DFT results

DFT-r2SCAN run on calcium diselenite (space group Pbcn, #60) finished: u_rms(O) along a at 298 K = 0.148 Å, rms vibrational amplitude of O in the b direction at 298 K = 0.124 Å, √⟨u_c²⟩ of O at 298 K = 0.165 Å
r2SCAN+U run on IrCrF6 (space group R-3, #148) finished: √⟨u_c²⟩ of Cr at 298 K = 0.065 Å, √⟨u_⊥c²⟩ of Cr at 298 K = 0.067 Å, √⟨u_c²⟩ of Ir at 298 K = 0.061 Å, √⟨u_⊥c²⟩ of Ir at 298 K = 0.063 Å, √⟨u_c²⟩ of F at 298 K = 0.101 Å, √⟨u_⊥c²⟩ of F at 298 K = 0.092 Å